Calculated properties

ordered AlP0.6Sb0.4 (space group R3m, #160)
functional: r2SCAN
wavenumber of the lowest-lying optical phonon at the Brillouin zone centre (negative if imaginary): 44.90 1/cm

2H beta-GaSe, -1.5% uniaxial deformation along [1-100]
functional: HSE06+D3
wavenumber of the lowest-lying optical phonon at the Brillouin zone centre (negative if imaginary): 11.68 1/cm

Mo3 Nb5 (space group P4/mmm, #123), 1.5 GPa
functional: PET-OMat-S (machine-learned potential)
wavenumber of the lowest-lying optical phonon at the Brillouin zone centre (negative if imaginary): 49.69 1/cm

O5 Rb1 Sr2 Ta1 (space group Immm, #71)
functional: SevenNet-l3i5 (machine-learned potential)
wavenumber of the lowest-lying optical phonon at the Brillouin zone centre (negative if imaginary): 70.79 1/cm

La2 O6 Pb1 Sn1 (space group R-3, #148)
functional: PET-MAD-S 1.6 (machine-learned potential)
wavenumber of the lowest-lying optical phonon at the Brillouin zone centre (negative if imaginary): 71.86 1/cm

Al1 Pt3 (space group Fm-3m, #225)
functional: rev-vdW-DF2
wavenumber of the lowest-lying optical phonon at the Brillouin zone centre (negative if imaginary): 73.60 1/cm

Cs2 F5 Zn1 (space group P4/mmm, #123)
functional: r2SCAN
wavenumber of the lowest-lying optical phonon at the Brillouin zone centre (negative if imaginary): 56.55 1/cm

HgZn5S4Te2 (space group R3)
functional: LDA
wavenumber of the lowest-lying optical phonon at the Brillouin zone centre (negative if imaginary): 37.56 1/cm

Co1 La2 Mn1 Si6 (space group Amm2, #38), (001) in-plane biaxial strain of -1.5%
functional: r2SCAN
wavenumber of the lowest-lying optical phonon at the Brillouin zone centre (negative if imaginary): 106.5 1/cm

Co2 Pd1 Pt5 (space group I4/mmm, #139)
functional: EAM (force field)
wavenumber of the lowest-lying optical phonon at the Brillouin zone centre (negative if imaginary): 68.29 1/cm

Br1 Cl1 I1 Li3 (space group Cc, #9), (100) in-plane biaxial strain of -0.75%
functional: PBEsol
wavenumber of the lowest-lying optical phonon at the Brillouin zone centre (negative if imaginary): 33.41 1/cm
average electronic part of the relative permittivity: 2.981
static refractive index n(0) averaged over directions: 1.727

BaSrCa3Te5 (space group Cm)
functional: PBEsol
wavenumber of the lowest-lying optical phonon at the Brillouin zone centre (negative if imaginary): 53.69 1/cm
average electronic part of the relative permittivity: 6.681
static refractive index n(0) averaged over directions: 2.585